Computed values

r2SCAN meta-GGA predicts that Ca3MgB8O16 in P21 (window: 770 1250) has a strongest IR peak position (770–1250 cm⁻¹) of 828 cm^-1, an IR intensity of the strongest mode between 770 and 1250 cm⁻¹ of 2107 km/mol per formula unit, an integrated infrared intensity per unit volume over the 770–1250 cm⁻¹ region of 77.28 km/mol per Å³, an IR intensity ratio I_max(770–1250 cm⁻¹)/I_total(full spectrum) of 8 % and an ω_max(Γ) without LO-TO splitting of 1168 cm^-1.